SnGe (space group F-43m) by r2SCAN → states at the Fermi level per eV per atom of its element (Sn 5s) 0.00, states at the Fermi level per eV per atom of its element (Sn 5p) 0.002, states at the Fermi level per eV per atom of its element (Ge 4s) 0.00, states at the Fermi level per eV per atom of its element (Ge 4p) 0.004
Ni3AuAs8 (space group R-3) by r2SCAN → states at the Fermi level per eV per atom of its element (Ni 3d) 0.40, states at the Fermi level per eV per atom of its element (Au 5d) 0.12, states at the Fermi level per eV per atom of its element (As 4s) 0.048, states at the Fermi level per eV per atom of its element (As 4p) 0.21
tetragonal Au<sub>7</sub>GaSn<sub>2</sub>Sb<sub>2</sub> (space group I4/mmm) by r2SCAN → states at the Fermi level per eV per atom of its element (Au 5d) 0.12, states at the Fermi level per eV per atom of its element (Ga 4s) 0.17, states at the Fermi level per eV per atom of its element (Ga 4p) 0.49, states at the Fermi level per eV per atom of its element (Sn 5s) 0.071, states at the Fermi level per eV per atom of its element (Sn 5p) 0.49, states at the Fermi level per eV per atom of its element (Sb 5s) 0.034
Pt7Ag4 (space group C2/m) by r2SCAN → states at the Fermi level per eV per atom of its element (Pt 5d) 0.99, states at the Fermi level per eV per atom of its element (Ag 4d) 0.064
orthorhombic Sr<sub>2</sub>CaPt<sub>2</sub> (space group Immm) by r2SCAN → states at the Fermi level per eV per atom of its element (Sr 4d) 0.31, states at the Fermi level per eV per atom of its element (Ca 3d) 0.21, states at the Fermi level per eV per atom of its element (Pt 5d) 0.18
hexagonal Cu<sub>3</sub>Zn<sub>2</sub>Si (space group P6<sub>3</sub>/mmc) by r2SCAN → states at the Fermi level per eV per atom of its element (Cu 3d) 0.071, states at the Fermi level per eV per atom of its element (Zn 3d) 0.008, states at the Fermi level per eV per atom of its element (Si 3p) 0.41
monoclinic WCoB (space group P2<sub>1</sub>/m) by r2SCAN → states at the Fermi level per eV per atom of its element (W 5d) 0.53, states at the Fermi level per eV per atom of its element (Co 3d) 0.69, states at the Fermi level per eV per atom of its element (B 2p) 0.093
tetragonal NbIr<sub>8</sub> (space group I4/mmm) by r2SCAN → states at the Fermi level per eV per atom of its element (Nb 4d) 0.25, states at the Fermi level per eV per atom of its element (Ir 5d) 0.77
IrZn3 (space group I4/mmm) by r2SCAN → states at the Fermi level per eV per atom of its element (Ir 5d) 0.49, states at the Fermi level per eV per atom of its element (Zn 3d) 0.010
ScRh2Ge (space group I4/mmm) by r2SCAN → states at the Fermi level per eV per atom of its element (Sc 3d) 0.22, states at the Fermi level per eV per atom of its element (Rh 4d) 0.23, states at the Fermi level per eV per atom of its element (Ge 4s) 0.018, states at the Fermi level per eV per atom of its element (Ge 4p) 0.21
monoclinic La<sub>3</sub>AuGa<sub>3</sub> (space group C2/m) by r2SCAN → states at the Fermi level per eV per atom of its element (La 5d) 0.62, states at the Fermi level per eV per atom of its element (La 4f) 0.078, states at the Fermi level per eV per atom of its element (Au 5d) 0.076, states at the Fermi level per eV per atom of its element (Ga 4s) 0.014, states at the Fermi level per eV per atom of its element (Ga 4p) 0.47
tetragonal Hf<sub>4</sub>MnZn<sub>3</sub> (space group P4/mmm) by r2SCAN → states at the Fermi level per eV per atom of its element (Hf 5d) 0.52, states at the Fermi level per eV per atom of its element (Mn 3d) 0.29, states at the Fermi level per eV per atom of its element (Zn 3d) 0.011
tetragonal SrMgZnSn<sub>2</sub> (space group P4/nmm) by r2SCAN → states at the Fermi level per eV per atom of its element (Sr 4d) 0.20, states at the Fermi level per eV per atom of its element (Zn 3d) 0.011, states at the Fermi level per eV per atom of its element (Sn 5s) 0.044, states at the Fermi level per eV per atom of its element (Sn 5p) 0.39
CoMn2RuN4 (space group P1) by r2SCAN → states at the Fermi level per eV per atom of its element (Co 3d) 0.52, states at the Fermi level per eV per atom of its element (Mn 3d) 0.64, states at the Fermi level per eV per atom of its element (Ru 4d) 0.66, states at the Fermi level per eV per atom of its element (N 2p) 0.19
orthorhombic FeNi<sub>3</sub> (space group Pnma) by r2SCAN → states at the Fermi level per eV per atom of its element (Fe 3d) 0.49, states at the Fermi level per eV per atom of its element (Ni 3d) 0.73
hexagonal Ca<sub>3</sub>MnAl<sub>3</sub>Si<sub>2</sub> (space group P-62m) by r2SCAN → states at the Fermi level per eV per atom of its element (Ca 3d) 0.18, states at the Fermi level per eV per atom of its element (Mn 3d) 0.61, states at the Fermi level per eV per atom of its element (Al 3p) 0.17, states at the Fermi level per eV per atom of its element (Si 3p) 0.32